Calculated properties

Task: estimate the DFT-r2SCAN result for orthorhombic BaAl2Si2 (100) in Pnma, #62 (terminated by a half-occupied layer of Ba over Si).
Answer: surface energy 0.87 J/m2

Task: estimate the DFT-HSE06 result for the La–O complex (La(Al)–O(i)) in corundum (alumina) (remark: shallow levels aren't counted).
Answer: highest stable charge 2 e and lowest stable charge -2 e

Task: estimate the r2SCAN with HSE06 band edges result for a vacancy on the Ge sublattice (V(Ge)) in cubic NbRhGe in F-43m, #216 (under the most favorable growth conditions for the defect) (remark: further charges may be stable).
Answer: formation energy with Fermi level in mid gap 3.44 eV

Task: estimate the DFT-r2SCAN result for hexagonal TiNb3S6 (10-10) in P6322, #182 (terminated by a half-occupied layer of Nb2S4 over TiNb2S4).
Answer: tensile surface stress averaged over directions 0.8 N/m

Task: estimate the DFT-r2SCAN result for a small electron polaron in orthorhombic strontium thioaluminate (SrAl2S4) in Fddd, #70 (remark: no self-trapped carrier was found).
Answer: trapping energy 0.00 eV

Task: estimate the r2SCAN+rVV10 result for Sr2P in R-3m.
Answer: site moments (Sr) 0.04 μB and site moments (P) 0.07 μB

Experiment gives BiCu3S3 (P212121) an ionisation energy of 4.98 eV (XPS).
Q: What does DFT-r2SCAN give for a (010)-oriented surface of wittichenite (BiCu3S3) (terminated by CuS over Cu, from the bulk band edges)?
A: The ionization energy is 5.23 eV.

Task: estimate the DFT-HSE06 result for O-site N (N(O)) in orthorhombic ordered Sn0.5Ge0.5O2 in Cmmm, #65 (4h site at (0.21, 0, 0.5)) (remark: further charges may be stable).
Answer: transition level above valence band (0/-1) 2.19 eV and transition level below conduction band (0/-1) 0.78 eV

Task: estimate the r2SCAN+rVV10 with HSE06 band edges result for a vacancy on the As sublattice (V(As)) in luzonite-type In0.75Ga0.25As in P-43m, #215 (under the most favorable growth conditions for the defect).
Answer: formation energy with Fermi level at valence band top (charge +3) 1.94 eV, formation energy with Fermi level at valence band top (charge +2) 2.01 eV, formation energy with Fermi level at valence band top (charge +1) 1.60 eV, formation energy with Fermi level at valence band top (charge 0) 2.18 eV and formation energy with Fermi level at valence band top (charge -1) 2.87 eV

Q: What does DFT-r2SCAN give for monoclinic Ca5Zn4 (100) in C2/m, #12 (terminated by Ca over Ca and Zn)?
A: The work function is 2.50 eV.

Task: estimate the DFT-HSE06 result for the Te–vacancy complex (Te(P)–V(Ga)) in gallium phosphide (GaP).
Answer: transition level above valence band (+1/0) 0.23 eV, transition level below conduction band (+1/0) 2.00 eV, transition level above valence band (0/-1) 0.49 eV, transition level below conduction band (0/-1) 1.74 eV, transition level above valence band (-1/-2) 0.82 eV and transition level below conduction band (-1/-2) 1.42 eV

Task: estimate the PBE0 result for the F–vacancy complex (F(O)–V(O)) in rutile tin dioxide in P42/mnm, #136.
Answer: binding energy (positive if they attract) (F_O(+1) + v_O(+2) → F_O–v_O(+3)) -0.55 eV and binding energy (positive if they attract) (F_O(+1) + v_O(0) → F_O–v_O(+1)) 0.37 eV